Simulation summary

* initially bare Si(100), with buckled dimers (p(2×2)), then modified (added HF: 0.8 per nm²), recoil ejection of H from the surface, kick along the outward normal to the H atom, which has 1 H-Si bond to the surface and lies 0.07 Å below the highest atom, 1.18 nm² cell at 0 K: r2SCAN+rVV10 on r2SCAN geometries (remark: the same calculation in r2SCAN missed its lab check on differences between elements' cohesive energies) energy required to fully detach neutral H without re-optimisation of any atomic positions 3.48 eV
* clean Si₀.₅Ge₀.₅(100)-p(2×2) surface with buckled dimers, recoil ejection of Ge from the surface, kick 25° from the outward normal at a random open azimuth to the Ge atom, which has 2 Ge-Ge and 1 Ge-Si bonds to the surface and is outermost, 1.22 nm² cell at 0 K: r2SCAN+rVV10 on r2SCAN geometries (remark: not checked against measurements) energy required to fully detach neutral Ge without re-optimisation of any atomic positions 5.62 eV
* rearranged form of bare β-Si3N4(0001), recoil ejection of N from the surface, outermost N atom with 2 N-Si bonds to the surface, recoil along the outward surface normal, 1.50 nm² cell, 0 K: RPBE on r2SCAN geometries (remark: not checked against measurements) energy required to fully detach neutral N without re-optimisation of any atomic positions 7.21 eV
* (100)-oriented TiN with 22.4 × 10¹⁴ fluorine atoms/cm² added to its bare surface, recoil ejection of F from the surface, F recoil perpendicular to and away from the surface, outermost site, 1 F–Ti surface bond, cell area 0.71 nm², 0 K: RPBE on r2SCAN geometries (remark: not checked against measurements) energy required to fully detach neutral F without re-optimisation of any atomic positions 4.88 eV
* α-quartz SiO2(0001) with 9.7 F per nm², recoil ejection of SiF2 from the surface, SiF₂ launched as a whole along the outward normal, its Si having 2 bonds to surface O and lying 1.29 Å below the outermost atom, 1.44 nm² surface cell, T = 0 K: HSE06 on r2SCAN geometries (remark: not checked against measurements) neutral SiF₂ removal energy at frozen geometry 10.26 eV